| Compound | Space group | System | Theory | Remark | Result | expt. |
|---|---|---|---|---|---|---|
| Sb<sub>7</sub>GaAs<sub>8</sub> | Pm | at the lattice parameters of In<sub>7</sub>GaAs<sub>8</sub> | DFT (LDA) | - | calculated band gap 0.00 eV | - |
| Fe<sub>2</sub>CoMn | P4/mmm | - | rVV10 | doubtful: it includes the strain energy of another functional's geometry | energy of formation 0.06 eV/atom | - |
| ordered ZnSe<sub>0.5</sub>Te<sub>0.5</sub> | P3m1 | - | DFT-PBE | - | energy of formation -0.55 eV/atom | - |
| TiV2NbO8 | Pmmm | +0.8% uniaxial strain along [100] | DFT-PBE | - | density of states within about 0.4 eV of the Fermi level 0.497 states/eV per atom; spin polarisation near the Fermi level 79.75 %; largest spin moment on one atom 1.328 μB; energy relative to the unstrained cell 0.702 meV/atom; uniaxial stress, positive in tension 2.394 GPa | - |
| K<sub>2</sub>PdO<sub>2</sub> | Immm | - | DFT-PBE | - | calculated smallest direct gap 1.270 eV | - |
| CuPt-ordered GaP<sub>0.5</sub>As<sub>0.5</sub> | - | - | r²SCAN+D3(BJ) | - | volume 21.4 Å³/atom | - |
| PdAuSn<sub>8</sub> | C222 | under biaxial strain of -1.5% in the (001) plane | rSCAN | - | density of states within about 0.2 eV of the Fermi level 0.355 states/eV per atom | - |
| 1T-titanium disulfide | P-3m1 | - | DFT-HSE06 | - | calculated band gap 0.59 eV | band gap 0.17 eV (1T) |
| In<sub>3</sub>AlGa<sub>2</sub>P<sub>3</sub>As<sub>3</sub> | P31m | under biaxial strain of +1% in the (0001) plane | HSEsol | - | calculated smallest direct gap 0.555 eV | - |
| PdTaNbSe<sub>6</sub> | - | two-dimensional crystal, under an in-plane biaxial strain of +4.8% | DFT-PBE | - | work function 5.22 eV | - |
| La<sub>2</sub>RuAlO<sub>6</sub> | P4/mmm | P = 5 GPa | DFT-PBEsol | doubtful | net moment 0.01 μB/atom | - |
| ZrTa<sub>2</sub> | I4/mmm | under uniaxial strain of -3% in the [001] direction | DFT (LDA) | - | volume 18.4 Å³/atom | - |
| W<sub>3</sub>ZrS<sub>3</sub>Se<sub>5</sub> | P3m1 | - | PBE+D3(BJ) | - | density 7.896 g/cm³; mean distance to the nearest neighbour 2.509 Å; lattice constant a 3.318 Å; lattice constant c 25.01 Å; mean distance from the Zr site to its 6 nearest neighbours 2.575 Å | - |
| LiI | Fm-3m | - | DFT (LDA) | - | mean electron mass 0.56 m_e | - |
| TiPtSe<sub>2</sub>Te<sub>2</sub> | P-3m1 | P = 1 GPa | DFT (LDA) | - | density of states within about 0.2 eV of the Fermi level 0.666 states/eV per atom; spin polarisation near the Fermi level 14.32 %; largest spin moment on one atom 0.102 μB | - |
| ordered Zn<sub>0.875</sub>Hg<sub>0.125</sub>S | P3m1 | - | MACE-MPA-0 (machine-learned potential) | - | lowest optical phonon at the zone centre (negative if imaginary) 43.61 cm⁻¹ | - |